(3-dimethylaminopropyl)dimethylindium adsorbed on hydroxylated wurtzite ZnO(10-10), with 3.0 terminal OH, 3.0 bridging OH and 3.0 H2O per nm², molecular adsorbate, areal density 0.75 nm⁻² by r2SCAN+rVV10 → minimum In-O distance between adsorbate In and surface O 2.55 Å, largest Δr(In–N) upon adsorption 0.103 Å, largest Δr(In–C) upon adsorption 0.027 Å
InEt3 adsorbed on bare β-Ga2O3(010), molecular adsorbate, areal density 0.73 nm⁻² by r2SCAN+rVV10 (remark: partly dissociated, with a bond stretched by over 18%; the surface is metastable, as it has a lower form; at best metastable, as a reacted form is lower in r2SCAN+rVV10; a bond of the surface opens) → minimum In-O distance between adsorbate In and surface O 2.20 Å, minimum C-Ga distance between adsorbate C and surface Ga 1.98 Å, largest Δr(In–C) upon adsorption 0.547 Å